Task: estimate the r²SCAN+rVV10 result for the band of the Si-O stretch of OH bonded to Hf and Si (one mode per cell) at the reacting site after the step O-HfCl3* + H2S → O-HfCl2(SH)* + HCl (earlier: HfCl4 binds at O-H and loses Cl as HCl) on hydroxylated α-cristobalite SiO2(101) (single silanols, 4.9 OH/nm²) (computational cell 1.6 nm² in area) (remark: the product may have lower forms).
Answer: bond length averaged over the stretching bonds 1.677 Å and Cartesian force constant of the bonded pair projected onto the bond axis 18.5 eV/Å²

Q: What does PBEsol give for the band of the Ge-Si stretch of SiH bonded to two Cl and Ge (one mode per cell) at the reacting site after the step SiHCl3(g) → SiHCl2* + Cl* (at two bonded surface atoms (bare Ge and bare Ge)) on otherwise H-covered Si(110) (1.3 nm² cell) (remark: the product may have lower forms)?
A: The bond length averaged over the stretching bonds is 2.404 Å.

Task: estimate the rev-vdW-DF2 result for the band of the Mo-Cl stretch of Cl bonded to Mo (the lower in wavenumber of 2 such; one mode per cell) at the reacting site after the step O-MoCl4* + H2O → O-MoCl3(OH)* + HCl (earlier: MoCl5 binds at O-H and loses Cl as HCl) on hydroxylated α-Al2O3(0001) slab bearing 15.3 bridging OH per square nanometer of surface (computational cell 1.4 nm² in area) (remark: the product may have lower forms).
Answer: bond length averaged over the stretching bonds 2.346 Å

Task: estimate the r²SCAN+rVV10 result for the band of the C-C stretch of CH3 bonded to C (one mode per cell) at the reacting site before the step Et* + H* → C2H6 (earlier: C2H6 dissociates at a bond to H) on clean (111) surface of iridium (computational cell 1.0 nm² in area).
Answer: bond length averaged over the stretching bonds 1.512 Å and Cartesian force constant of the bonded pair projected onto the bond axis 19.0 eV/Å²

Q: What does PBEsol give for the band of the antisymmetric Si-O stretch of O bonded to two Si (one mode per cell) at the reacting site after the step O-H* + SiMe3(NMe2) → O-SiMe3* + HNMe2 on (0001) face of beta-Si3N4 carrying 6.0 OH sites and 6.0 NH sites per nm² (computational cell 1.5 nm² in area) (remark: the product may have lower forms)?
A: The bond length averaged over the stretching bonds is 1.653 Å.

Q: What does rev-vdW-DF2 give for the band of the Ga-O stretch of OH bonded to Ga (the higher in wavenumber of 2 such; one mode per cell) at the reacting site before the step O-H* + Si(OEt)4 → O-Si(OEt)3* + EtOH on amorphous InGaZnO4 with 6.9 OH per nm² (1.2 nm² cell) (remark: one small patch, and a learned potential made the glass)?
A: The bond length averaged over the stretching bonds is 1.807 Å.

Q: What does PBEsol give for the band of the symmetric C-H stretch of CH2 bonded to C and Si (one mode per cell) at the reacting site after the step O-H* + Si(nPr)Cl3 → O-Si(nPr)Cl2* + HCl on hydroxylated m-HfO2(-111) with 2.3 terminal and 2.3 bridging OH groups per nm² (computational cell 1.3 nm² in area) (remark: the product may have lower forms)?
A: The bond length averaged over the stretching bonds is 1.108 Å.